Calculated properties

crystal & space group & case & theory & calculated energy band gap [eV] \\
\hline
RuIr2 & I4/mmm & on the lattice of RuPt2 & r2SCAN & 0.00 \\